DFT results

a free-standing (111) film of 5 cation layers cut from polar orthorhombic (Pca21) ZrO2, polar axis c, 1×2 cell, with 3 × (F⁻ added on the positive face and O replaced by F on the negative face) per 92 Å² cell by r²SCAN+rVV10 (remark: not checked against measurements; the k-mesh can miss a band edge) -> electron affinity (from the bulk band edge, polarization's positive face) 2.72 eV, electron affinity (from the bulk band edge, polarization's negative face) 2.34 eV